Computed values

Compound & Space group & System & Method & Remark & Result \\
\hline
triclinic CuC2NH2Br & P-1, triclinic & electrons in the conduction band & HSE06 with spin–orbit coupling & - & S at carrier concentration 1e+18 cm⁻³ and T = 300 K -681 uV/K; S at carrier concentration 1e+19 cm⁻³ and T = 300 K -483 uV/K; S at carrier concentration 1e+20 cm⁻³ and T = 300 K -285 uV/K; S at carrier concentration 1e+21 cm⁻³ and T = 300 K -92 uV/K \\
alpha-tin(II) pyrophosphate & - & hole carriers & HSE06 with spin–orbit coupling & - & S at carrier concentration 1e+18 cm⁻³ and T = 300 K 632 uV/K; S at carrier concentration 1e+19 cm⁻³ and T = 300 K 435 uV/K; S at carrier concentration 1e+20 cm⁻³ and T = 300 K 246 uV/K; S at carrier concentration 1e+21 cm⁻³ and T = 300 K 93 uV/K \\
cubic Ru2VGa & Fm-3m, cubic & electrons in the conduction band & HSE06 with spin–orbit coupling & - & S at carrier concentration 1e+18 cm⁻³ and T = 300 K -35 uV/K; S at carrier concentration 1e+19 cm⁻³ and T = 300 K -61 uV/K; S at carrier concentration 1e+20 cm⁻³ and T = 300 K -100 uV/K; S at carrier concentration 1e+21 cm⁻³ and T = 300 K -26 uV/K \\
orthorhombic TiAsTe & Immm, orthorhombic & electrons in the conduction band & HSE06 with spin–orbit coupling & - & S at carrier concentration 1e+18 cm⁻³ and T = 300 K 12 uV/K; S at carrier concentration 1e+19 cm⁻³ and T = 300 K 12 uV/K; S at carrier concentration 1e+20 cm⁻³ and T = 300 K 7 uV/K; S at carrier concentration 1e+21 cm⁻³ and T = 300 K -34 uV/K \\
SiSe2 & I4/mcm & holes & r²SCAN with spin–orbit coupling & - & S at carrier concentration 1e+18 cm⁻³ and T = 300 K 550 uV/K; S at carrier concentration 1e+19 cm⁻³ and T = 300 K 353 uV/K; S at carrier concentration 1e+20 cm⁻³ and T = 300 K 169 uV/K; S at carrier concentration 1e+21 cm⁻³ and T = 300 K 58 uV/K \\
orthorhombic CdGaON & Pca21, orthorhombic & hole carriers & r²SCAN with spin–orbit coupling & The undoped crystal's own electrons and holes change the coefficient by 10 μV/K or more up to 10¹⁸ per cm³ at 900 K, and the second set's often at heavier doping and lower temperature too. Those values hang on the gap, and on giving electrons and holes the same relaxation time. r2SCAN usually makes a gap too narrow. HSE06 gives these bands a gap of 1.64 eV & S at carrier concentration 1e+18 cm⁻³ and T = 300 K 617 uV/K; S at carrier concentration 1e+19 cm⁻³ and T = 300 K 420 uV/K; S at carrier concentration 1e+20 cm⁻³ and T = 300 K 227 uV/K; S at carrier concentration 1e+21 cm⁻³ and T = 300 K 73 uV/K \\
trigonal Ca3Te2S & P-3m1, trigonal & electrons in the conduction band & r²SCAN with spin–orbit coupling & - & S at carrier concentration 1e+18 cm⁻³ and T = 300 K -495 uV/K; S at carrier concentration 1e+19 cm⁻³ and T = 300 K -299 uV/K; S at carrier concentration 1e+20 cm⁻³ and T = 300 K -124 uV/K; S at carrier concentration 1e+21 cm⁻³ and T = 300 K -32 uV/K \\
rhombohedral ZnGaPS & R3m, rhombohedral & electrons in the conduction band & HSE06 with spin–orbit coupling & - & S at carrier concentration 1e+18 cm⁻³ and T = 300 K -466 uV/K; S at carrier concentration 1e+19 cm⁻³ and T = 300 K -273 uV/K; S at carrier concentration 1e+20 cm⁻³ and T = 300 K -114 uV/K; S at carrier concentration 1e+21 cm⁻³ and T = 300 K -43 uV/K \\
monoclinic ScSbSe3 & P21/m, monoclinic & hole carriers & HSE06 with spin–orbit coupling & - & S at carrier concentration 1e+18 cm⁻³ and T = 300 K 430 uV/K; S at carrier concentration 1e+19 cm⁻³ and T = 300 K 236 uV/K; S at carrier concentration 1e+20 cm⁻³ and T = 300 K 76 uV/K; S at carrier concentration 1e+21 cm⁻³ and T = 300 K 19 uV/K \\
rhombohedral Bi2GeS4 & R-3m, rhombohedral & hole carriers & r²SCAN with spin–orbit coupling & The undoped crystal's own electrons and holes change the coefficient by 10 μV/K or more up to 10¹⁸ per cm³ at 600 K and up to 10¹⁹ at 900 K, and the second set's often at heavier doping and lower temperature too. Those values hang on the gap, and on giving electrons and holes the same relaxation time. r2SCAN usually makes a gap too narrow. HSE06 gives these bands a gap of 0.73 eV & S at carrier concentration 1e+18 cm⁻³ and T = 300 K 569 uV/K; S at carrier concentration 1e+19 cm⁻³ and T = 300 K 373 uV/K; S at carrier concentration 1e+20 cm⁻³ and T = 300 K 197 uV/K; S at carrier concentration 1e+21 cm⁻³ and T = 300 K 93 uV/K \\
monoclinic BaSr5Te6 & C2/m, monoclinic & hole carriers & r²SCAN with spin–orbit coupling & - & S at carrier concentration 1e+18 cm⁻³ and T = 300 K 468 uV/K; S at carrier concentration 1e+19 cm⁻³ and T = 300 K 274 uV/K; S at carrier concentration 1e+20 cm⁻³ and T = 300 K 108 uV/K; S at carrier concentration 1e+21 cm⁻³ and T = 300 K 30 uV/K \\
trigonal Sr3Ga3Ge2SbO14 & P321, trigonal & electrons in the conduction band & r²SCAN with spin–orbit coupling & - & S at carrier concentration 1e+18 cm⁻³ and T = 300 K -372 uV/K; S at carrier concentration 1e+19 cm⁻³ and T = 300 K -185 uV/K; S at carrier concentration 1e+20 cm⁻³ and T = 300 K -55 uV/K \\